DFT results

crystal & symmetry & system & theory & theoretical E$_{gap}$ [eV] & observed \\
\hline
chalcopyrite copper gallium ditelluride & I$\bar{4}$2d, #122 & uniaxial strain ∥ [110]: +3% & LDA (VWN) & 0.16 & unstrained CuGaTe2 (chalcopyrite, I-42d): band gap = 1.23 eV \\
Ba$_{3}$SiS$_{4}$O & R3m, #160 & using the Ba$_{3}$GeS$_{4}$O cell parameters & SCAN & 3.30 & - \\
Ga$_{3}$Al$_{2}$P$_{2}$Bi$_{3}$ & R3m, #160 & using the Ga$_{3}$Al$_{2}$P$_{2}$Sb$_{3}$ cell parameters & HSE06 & 0.00 & - \\
Sc4PSe3 & Pm-3m & +1% biaxial strain in the (111) plane & HSE03 & 0.00 & - \\